At the r²SCAN+rVV10 level, a (110) superlattice of rutile TiO2 and SiO2 (2 and 1 cation planes in turn, stress-free, space group Cmcm) (remark: not checked against measurements; functionals give different space groups; one mode may be slightly unstable) shows a mean distance between titanium and its coordinating neighbours of 1.926 Å, a d_min of Ti bonds of 1.897 Å, an effective number of neighbours coordinating titanium of 5.9, a largest titanium shift from the ideal position of 0.07 Å, a mean distance between silicon and its coordinating neighbours of 1.821 Å and a d_min of Si bonds of 1.778 Å.
At the RPBE on rescaled PBEsol geometries level, the open [11-2] step on the (111) surface of cubic Ir [Fm-3m] (non-reconstructed (465) vicinal slab, 1 ML step height, 13.6 Å terrace width) (remark: the same calculation in r2SCAN+rVV10 missed its lab check) shows an E_step per period along the step of 1157 meV and a formation energy per unit length of step edge of 243.0 meV/Å.
At the DD-r²SCAN level, Fe on the Ti site (Fe_Ti) in anatase TiO2 (global-minimum configuration found for each charge state) (remark: the supercell may bias an open shell's anisotropy; not checked against measurements) shows a lowest principal value of the defect elastic dipole, q = -1, Fermi energy at the valence-band maximum (expansion positive) of 1.0 eV, a second-largest principal value of the elastic dipole tensor Pij at q = -1 with the Fermi level at the valence band edge (positive sign for expansion) of 3.7 eV and a largest eigenvalue of the defect force-dipole tensor at charge -1, with the Fermi level at the valence band edge (positive when the defect expands the lattice) of 3.7 eV.
At the scalar-relativistic ωB97M-V level, the Cl–Ge pair (neutral atoms, isolated) (head-on approach along the lowest potential curve found, at the stated c.m. energy) (remark: not checked against measurements) shows a distance of closest approach at 1000 eV of 0.511 Å and a distance of closest approach at 3000 eV of 0.3383 Å.
At the B2GP-PLYP-D3(BJ)//ωB97X-D3(BJ) level, the gas-phase dissociative electron attachment e⁻ + Mo(NtBu)2H2 → Mo(NtBu)2H + H⁻ (remark: not checked against measurements) shows a minimum energy thermochemically required for the reaction at 0 K of 2.62 eV.
According to r²SCAN on r²SCAN+rVV10 geometries, a surface Ru atom (bonded to 9 Ru, and to C of the adsorbate; 0.1 Å above the adsorbate-free surface's top heavy atom) beside reacted EtI (split into C2H5 (on Ru) and I (on Ru)) on pristine ruthenium (0001) substrate (coverage = 0.99/nm2) (remark: other products may be lower) has a ground-state QTAIM charge of Ru of 0.10 e and a Bader charge of Ru with the core hole (hole charge included) of -0.21 e.
According to r²SCAN with HSE06 band edges, Sn on the Cu site (Sn_Cu) in cuprite (Cu2O) (chemical potentials referenced to the elemental phases) (remark: not converged with the cell's size; not checked against measurements) has an energy of defect formation with the Fermi level at the gap centre of 0.50 eV and a most stable charge state with the Fermi level at midgap of 1 e.
According to ωB97M-V//ωB97X-D3(BJ), the gas-phase dissociative electron attachment e⁻ + TiCl3(NSi2H6) → TiCl3⁻ + NSi2H6 (remark: not checked against measurements) has a minimum energy thermochemically required for the reaction at 0 K of 1.38 eV.